Q: What does HSE06 give for AlInCdTe$_{4}$ (I$\bar{4}$) (on the lattice of ZnInAlTe4)?
A: The calculated minimum direct band gap is 2.068 eV.

Task: estimate the PBEsol result for Cd2Sn3O8 (C2/m) (at 3 GPa).
Answer: calculated minimum direct band gap 1.299 eV

Task: estimate the PET-OMat-S (machine-learned potential) result for Ti$_{6}$Ta$_{3}$ZrHf$_{2}$ (Cmmm).
Answer: V/N 18.9 Å³ per atom

Task: estimate the PBEsol result for ZnCd$_{2}$BeTe$_{4}$ (R3m).
Answer: directionally averaged hole effective mass (harmonic mean) 0.220 m_0, Voigt–Reuss–Hill shear modulus 18.78 GPa, VRH Young's modulus 49.61 GPa, elastic modulus C$_{11}$ 70.68 GPa and elastic modulus C$_{12}$ 30.96 GPa

Task: estimate the Stillinger-Weber (force field) result for Zn$_{4}$Hg$_{3}$Se$_{7}$ (I$\bar{4}$m2) (remark: without LO-TO splitting).
Answer: highest phonon wavenumber at q = 0 (without LO–TO splitting) 321 cm^-1

Task: estimate the PBEsol result for TaNa$_{3}$S$_{4}$ (P$\bar{4}$3m).
Answer: static dielectric constant ε$_{0}$ 3.2

Task: estimate the HSE06 result for PtK$_{2}$ (Fm$\bar{3}$m) (remark: doubtful: two programs disagree under PBEsol).
Answer: V/N 37.6 Å³ per atom

Q: What does PET-OMat-S+D3(BJ) (machine-learned potential) give for Al$_{2}$CS (I$\bar{4}$2d)?
A: The lowest optical-branch frequency at the BZ center (negative for an imaginary mode) is 183.7 cm^-1.

Task: estimate the vdW-DF3-opt2 result for In2GaAsSb2 (P-4m2).
Answer: formation energy from the elements -0.11 eV per atom

Q: What does HSE06 give for La$_{2}$Zn (P4/mmm)?
A: The density of states N(E) averaged over approximately E$_{F}$ ± 0.2 eV is 0.879 states/eV per atom, the Voigt–Reuss–Hill shear modulus is 22.12 GPa, the VRH Young's modulus is 54.46 GPa, the elastic modulus C$_{11}$ is 62.79 GPa, the elastic modulus C$_{12}$ is 21.99 GPa and the elastic modulus C$_{13}$ is 23.45 GPa.

Q: What does PBEsol give for WZrK$_{2}$O$_{6}$ (Fm$\bar{3}$m) (remark: doubtful)?
A: The electron effective mass is 0.44 m_0.

Q: What does PBEsol give for PdW$_{4}$Si$_{5}$ (P4/mmm)?
A: The lowest optical-branch frequency at the BZ center (negative for an imaginary mode) is 34.20 cm^-1.